DFT results

Within DFT-PBEsol, neutral V_O in PbPoMnO6 in #149 (27 atoms per supercell, pure elements as reference) is found to have an energy of formation of 0.62 eV.
Within HISS, Ni5Pt2Rh in #139 is found to have an average DOS within approximately ±0.4 eV of the Fermi level of 0.322 states/eV per atom, a spin polarization near the Fermi level of -22.13 % and a maximum spin magnetic moment on a single atom of 1.266 μB.
S_F (next to 1 As) in CuAsF5 in #15 (1/20 substitution) was studied in r2SCAN+D3(BJ) (remark: not the ground state), where its unit cell dimension a equals 6.991 Å, its b equals 7.768 Å, its c-axis lattice parameter equals 7.160 Å, its average nearest-neighbor distance at the doped site equals 2.253 Å and its change in cell volume per atom equals 3.186 %.
K substituting for Ca in scheelite-type CaMoO4 in I41/a (1 in 4) was studied in DFT-r2SCAN, where its unit cell dimension a equals 5.299 Å, its c-axis lattice parameter equals 11.55 Å, its average nearest-neighbor distance at the 8-coordinate dopant site equals 2.624 Å and its change in cell volume per atom equals 4.364 %.
Neutral Ga_i in Al4Ga3P2As5 in #160 (56 atoms per supercell, pure elements as reference) was studied in r2SCAN+SOC (remark: doubtful: it includes the strain energy of another functional's geometry), where its energy of formation equals 3.46 eV.
the AlFe2 (0001) surface in #164 (7.6 Å thick) was studied in DFT-HSE06, where its net spin moment equals 1.81 μB/atom.
A neutral Sc vacancy (8-fold site) in Sc5Ir3 in P63/mcm (32-atom cell, Ir-rich) was studied in r2SCAN+D3(BJ), where its energy of formation equals 0.71 eV.
Within HISS, the SrAsH (110) surface in #11 (15.8 Å thick) is found to have an E_vac − E_CBM of 2.48 eV.